{"compound": "HfZrO₄", "space_group": "Pc", "system": "oxygen vacancy defect paired with hydrogen at an interstitial site, on the O sublattice with 2 Hf and 1 Zr neighbours, average bond length 2.11 Å, total magnetization 1 μB for q = +2 and 0 μB for q = +1, in a metastable structure at q = +1", "method": "DD-r²SCAN", "remark": "one charge is never the lowest (negative U); the pair isn't bound at some charges; such values missed their lab check", "free-to-bound emission linewidth at 0 K (electron capture in charge state +2) [eV]": 0.45}
{"compound": "α-quartz SiO2", "space_group": "P3221", "system": "C on O's site next to interstitial Cu, net spin 1 μB at charge -2 and 0 μB at charge -3, in a metastable form at charge -2", "method": "r²SCAN", "remark": "one charge is never the lowest (negative U); an unsure charge correction; such values missed their lab check", "spectral width of the emission at T = 0 K (h⁺ capture, initial q = -3) [eV]": 0.54}
{"compound": "4H-SiC", "space_group": "P6₃mc", "system": "nitrogen replacing carbon paired with nitrogen at an interstitial site, quasi-cubic (k) C site, total magnetic moment 1 μB for q = +1 and 0 μB for q = 0, metastable configuration for q = 0", "method": "HSE", "remark": "it has rearranged away from the named sites; such values missed their lab check", "free-to-bound emission linewidth at 0 K (electron capture in charge state +1) [eV]": 0.34}
{"compound": "monoclinic HfO2", "space_group": "P21/c", "system": "Sc on Hf's site next to a vacancy of O, on the O site with 3 Hf neighbours at a mean 2.08 Å, net spin 0 μB at charge +1 and 1 μB at charge 0, in a metastable form at charge 0", "method": "DD-r²SCAN", "remark": "the host also self-traps holes; such values missed their lab check", "spectral width of the emission at T = 0 K (h⁺ capture, initial q = 0) [eV]": 0.54}
{"compound": "AlN", "system": "osmium replacing aluminum, total spin moment of 3 μB in the -2 charge state and 2 μB in the -3 charge state", "method": "r²SCAN", "remark": "such values missed their lab check", "spectral width of the emission at T = 0 K (h⁺ capture, initial q = -3) [eV]": 0.46}
{"compound": "Si", "system": "gallium substitutional paired with a zinc substitutional, total spin moment of 1 μB in the 0 charge state and 0 μB in the -1 charge state", "method": "HISS", "remark": "such values missed their lab check", "free-to-bound emission linewidth at 0 K (electron capture in charge state 0) [eV]": 0.17}
{"compound": "GaN", "system": "indium replacing gallium paired with a native nitrogen interstitial, total spin moment of 1 μB in the +2 charge state and 2 μB in the +1 charge state", "method": "HISS", "remark": "the pair isn't bound at some charges; such values missed their lab check", "free-to-bound emission linewidth at 0 K (electron capture in charge state +2) [eV]": 0.55}
{"compound": "alpha-Al₂O₃", "space_group": "R3̄c", "system": "vanadium replacing aluminum, total spin moment of 2 μB in the 0 charge state and 3 μB in the -1 charge state", "method": "r²SCAN", "remark": "such values missed their lab check", "free-to-bound emission linewidth at 0 K (electron capture in charge state 0) [eV]": 0.76, "spectral width of the emission at T = 0 K (h⁺ capture, initial q = -1) [eV]": 0.75}
{"compound": "β-Si3N4", "space_group": "P63/m", "system": "interstitial O next to interstitial O, net spin 0 μB at charge 0 and 1 μB at charge -1, in a metastable form at charge -1", "method": "DD-r²SCAN", "remark": "a lower electronic state was found; such values missed their lab check", "free-to-bound emission linewidth at 0 K (electron capture in charge state 0) [eV]": 0.58, "spectral width of the emission at T = 0 K (h⁺ capture, initial q = -1) [eV]": 0.59}